Ca3N2 in P-3m1, +2.4% biaxial strain in the (10-10) plane / r2SCAN / strain energy 3.406 meV per atom / mean in-plane stress σ_∥ (positive = tensile) 1.354 GPa
tetragonal Mg2O3Zn in #139, -2.4% uniaxial strain parallel to [110] / HSE06 / calculated band gap 4.28 eV